Computed values

formula & symmetry & case & theory & remark & result \\
\hline
initially adsorbate-free Cu(110) slab with Cl added at an areal density of 11.2 nm⁻² & - & recoil ejection of Cl from the surface, 4.817 eV Cl recoil perpendicular to and away from the surface, outermost site, 2 Cl–Cu surface bonds, cell area 0.72 nm², 0 K, one run & r2SCAN molecular dynamics & - & magnetic moment within the Cl's atomic spheres (at 10.17 fs) 0.00 μB; magnetic moment within the Cl's atomic spheres (at 21.81 fs) 0.00 μB; magnetic moment within the Cl's atomic spheres (at 34.98 fs) 0.00 μB; magnetic moment within the Cl's atomic spheres (at 49.89 fs) 0.26 μB; magnetic moment within the Cl's atomic spheres (at 66.52 fs) 0.35 μB; magnetic moment within the Cl's atomic spheres (at 84.66 fs) 0.36 μB \\
amorphous SiO$_2$ structure of typical density obtained via bond-switching moves & - & reaction Si-O + HBr → Si-Br + H-O of one molecule with one Si-O bond, attack on Si bonded to 4 O, cleaving one typical 1.61 Å bond to O that bridges 2 Si at 146° & transition-state theory on r2SCAN+rVV10 & not checked against measurements; the glass is a bond-switching model; may be several orders of magnitude too high; the attacked bond doesn't fully break; no tunnelling or back reaction & log10 of the rate constant in s⁻¹ (once the molecule is beside the bond, 25 °C) -4.6; log10 of the rate per bond in s⁻¹ (in equilibrium with the gas at 1 bar, 25 °C) -32.2 \\
Ru & P6$_3$/mmc & Ta-N pair (Ta on Ru's site and interstitial N), supercell of 96 sites, pair distance 3.63 Å, 2 shared host neighbours, N with 6 neighbouring Ru & r2SCAN meta-GGA & - & shortest N-Ru distance 1.99 Å \\
the reaction Rh(Me-amd)(CO)2* → Rh(CO)2* + Me-amd* on Rh(111) precovered with 7.6 CO per nm² & - & 1.57 nm² cell, Me-amd: N,N'-dimethylacetamidinate & harmonic transition-state theory on r2SCAN+rVV10//rev-vdW-DF2 & the same calculation in rev-vdW-DF2 missed its lab check on clean surfaces' barriers; any barrier to entering the layer is left out; the slab's lower magnetic state isn't used; may be too fast, as any rise to the separated fragments isn't counted & log10 of the reaction probability per collision from the gas (300 °C, if the layer doesn't block it) 0.0 \\
Ta at the Σ3 [1$\bar{1}$0] symmetric tilt grain boundary with (111) boundary plane in bcc W & - & sitting substitutionally on W positions, solute excess counted as 2.87 solute atoms per nm² & PBEsol + Landauer transport & the same calculation in r2SCAN missed its lab check on pure metals' clean boundaries; the functionals differ widely on the added resistance; may not be converged & specific resistance added to the clean boundary's -0.060 fΩ m²; specific resistance 1.35 fΩ m²; mean electron reflection probability 55.6 %; Landauer conductance per area 0.4125 ×10¹⁵ S/m² \\
lone Cu adatom on stepped Pd(111) at the B step (triangular microfacet) & - & - & RPBE & the slab's magnetism may be an artefact & energy at the step's foot relative to the terrace -0.552 eV \\
GaN & - & B–Fe complex ($\mathrm{B_{Ga}}$–$\mathrm{Fe_{Ga}}$), overall spin moment 4 μB when the defect charge is +1, 5 μB when it is 0 & DD-r2SCAN & may be a broken-symmetry spin state; such values missed their lab check & vertical emission energy if radiative (electron capture at charge +1) 2.03 eV; vertical photoionization energy (hole release from charge +1) 1.67 eV \\
reactant complex of the gas-phase protolysis Si(CH3)3(N(CH3)2) + CH3C(O)OH → Si(CH3)3(OC(CH3)(O)) + HN(CH3)2 & - & total electron spin 0 & r2SCAN-D4//ωB97X-D3(BJ) & not checked against measurements & enthalpy at 298 K relative to the separated reactants -49.2 kJ/mol \\
monoclinic HfO$_2$(001) hydroxylated to 7.6 bridged OH groups/nm² & - & C atom (bonded to 3 H and C) of intact adsorbed acetic acid, coverage 0.95 × 10¹⁴ cm⁻² & PBEsol ΔSCF on r2SCAN+rVV10 geometries & not checked against measurements; at best metastable, as a reacted form is lower & core-level C 1s binding-energy shift (relative to C bonded to 3 H and C in gaseous AcOH) -0.48 eV \\
H$_2$* → 2 H* on silicon-terminated tetragonal WSi$_2$(112) precovered with 9.6 nitrogen atoms per square nanometre & - & A = 1.24 nm² & harmonic transition-state theory on RPBE//rev-vdW-DF2 & the layer has a lower arrangement that the search missed; the surface itself rearranges; counts from the reactant's rearranged layer; the top may be too high, as its layer is in a higher form than the reactant's; may include a further rebuilding of the surface & log10 of the reaction probability per collision from the gas (300 °C, if the layer doesn't block it) -16.0 \\
amorphous Ga-Zn-O with Ga:Zn = 2:1 & - & Ga atom (neighbours O at 1.83, 1.85 and 1.94 Å; nearest metal Zn at 2.84 Å; 1.85 Å from the defect) with the most spin in its sphere at an O vacancy (charge +1; the missing O was bonded to 2 Ga and 1 Zn; nearest metals Ga at 1.9 Å, Zn at 2.5 Å, Zn at 2.9 Å, Ga at 3.2 Å and Ga at 3.5 Å) & HSE06 on r2SCAN geometries & a learned potential made the glass; this form is never the stable one in HSE06 & net s spin on the atom (in its PAW sphere) 0.147 electrons; net p spin on the atom (in its PAW sphere) 0.108 electrons; net d spin on the atom (in its PAW sphere) 0.008 electrons \\
the transition state of the gas-phase oxidative addition Rh(CH2CHCH2)(CO)2 + CH3OH → RhH(CH2CHCH2)(CH3O)(CO)2 & - & singlet path & ωB97X-D3(BJ) & - & O-H distance (breaking bond) 1.54 Å; O-H Mayer bond order (breaking bond) 0.26; Rh-O distance (forming bond) 2.13 Å; Rh-O Mayer bond order (forming bond) 0.50; Rh-H distance (forming bond) 1.57 Å; Rh-H Mayer bond order (forming bond) 0.65 \\
S/Ge(100), coverage 6.3 S nm⁻², adsorbed on the clean p(2×2) buckled-dimer reconstruction & - & reaction 1/2 S2(g) → S(surface), cell area 1.28 nm² & rev-vdW-DF2//r2SCAN+rVV10 & r2SCAN+rVV10 missed its lab check on metals; a rebuilt layer, which a real surface needn't reach & mean reaction energy (from zero up to this coverage) -1.71 eV; mean reaction energy (from 3.1 per nm² up to this coverage) -1.77 eV \\
fluorine at the coincidence-lattice interface of copper (111) with the titanium-terminated (111) face of TiN & - & 0.66 nm² of interface per solute atom, surface cell ratio 4:3, relative rotation 30°, residual TiN strain -2.4% / -2.4% & RPBE & the same calculation in r2SCAN missed its lab check; an idealized interface, with no sites tried inside the TiN; the conductor would break within itself first & Rice-Wang change in the work of separation per solute atom (negative if embrittling) (solute on the TiN fracture surface) -3.06 eV \\
CuBr(110) slab & - & reaction Cu* + Br* + Hacac(g) → Cu(acac)* + HBr(g) at a top Cu atom (originally bonded to 3 Br), cell area 1.78 nm² & rev-vdW-DF2//r2SCAN+rVV10 & not checked against measurements; the whole slab distorted, so it may not be the real surface & reaction energy of the ligand's uptake 1.00 eV \\
splitting of chemisorbed HCHO into adsorbed CH$_2$ and an oxygen adatom on Al-terminated NiAl(100) & - & - & harmonic transition-state theory on RPBE//rev-vdW-DF2 & - & log10 of the forward rate constant in s⁻¹ (200 °C) 6.6; log10 of the forward rate constant in s⁻¹ (300 °C) 7.8; log10 of the forward rate constant in s⁻¹ (400 °C) 8.7; log10 of the backward rate constant in s⁻¹ (300 °C, per site at unit coverages) -5.2; log10 of the reaction probability per collision from the gas (300 °C) 0.0 \\
protonolysis reaction CrO$_2$Cl$_2$(g) + HI(g) → CrO$_2$ClI(g) + HCl(g) & - & - & CCSD(T)//ωB97X-D3(BJ) & the same calculation in ωB97M-V missed its lab check on activation energies; its basis overbinds saddles with such heavy atoms, so the barrier is probably too low & activation enthalpy at 298 K (from separated reactants, singlet path) 68.7 kJ/mol \\
Re_6 cluster supported on a MoSe$_2$ monolayer & - & lowest total energy among the structures sampled, no cluster-surface reaction & rev-vdW-DF2 & the same calculation in r2SCAN+rVV10 missed its lab check; rests on an intact structure that is metastable against reacting with the surface & binding energy per atom against isolated adatoms (positive if bound) 3.55 eV; energy to detach one atom as an isolated adatom 5.24 eV; energy to split into adsorbed clusters of 4 and 2 atoms 6.23 eV; energy to split into adsorbed clusters of 3 and 3 atoms 6.44 eV \\
the gas-phase reaction Sc(Me-amd)3 → Sc(Me-amd)2 + Me-amd & - & Me-amd: N,N'-dimethylacetamidinate & a collision-limit estimate on PBE0-D3(BJ) with Lindemann falloff & not checked against measurements & log10 of an upper bound on the rate constant in s⁻¹ (300 °C, in 100 Pa of N2) -19.5 \\
amorphous Ta$_2$O$_5$ with 4.7 OH groups/nm² & - & surface Ta atom (bonded to 5 O, and to O of the adsorbate; 1.9 Å below the adsorbate-free surface's top heavy atom) beside intact adsorbed MoO2Cl2, coverage 0.79 × 10¹⁴ cm⁻² & r2SCAN+rVV10 & one small patch, and a learned potential made the glass; the surface is metastable, as it has a lower form & shortest bond length Ta-O 1.88 Å; longest bond length Ta-O 2.09 Å; bond length Ta-O (to the adsorbate) 2.19 Å \\
Ge dangling bond (backed by two Si and one Ge) with added OH near the interface of SiO2 on relaxed Si0.5Ge0.5(001) & - & depth in Si$_{0.5}$Ge$_{0.5}$ = 0.9 Å, relative to interface 1 & HISS & one site in one model; one charge is only metastable; a lower structure may be missing; the passivant also bonds to other atoms; its rebonding leaves an atom further out short of a bond; the same calculation in HSE06 missed its lab check & transition level above valence band of Si0.5Ge0.5 (+2/+1) -0.21 eV; transition level above valence band of Si0.5Ge0.5 (+2/0) -0.29 eV; transition level above valence band of Si0.5Ge0.5 (+1/0) -0.36 eV \\
amorphous In-Ga-Zn oxide (In:Ga:Zn = 10:1:1) & - & In atom (bonded to 5 O at 2.10 to 2.29 Å), defect-free, quenched sample 7 & r2SCAN meta-GGA & such values missed their lab check, which had only other elements; a learned potential made the glass & quadrupole coupling C_Q of ¹¹⁵In 168 MHz; field-gradient asymmetry η 0.31 \\
the reaction HI* → H* + I* on Ir(111) precovered with 2.9 CH2CHCH2 per nm² & - & 1.03 nm² cell & harmonic transition-state theory on rev-vdW-DF2 & this method missed its lab check on clean surfaces' barriers; any barrier to entering the layer is left out; no saddle, as the path falls straight to the products & log10 of the reaction probability per collision from the gas (300 °C, if the layer doesn't block it) 0.0 \\
amorphous InGaZnO$_4$ with 6.9 OH/nm² & - & band of the O-H stretch of hydrogen-bonded OH bonded to Ga and In (one mode per cell) at the reacting site before the step O-H* + AlMe3 → O-AlMe2* + CH4, simulation cell of 1.2 nm² & GGA-PBEsol & not checked against measurements; one small patch, and a learned potential made the glass & infrared intensity (per cell, field normal to the surface) 8.9 km/mol \\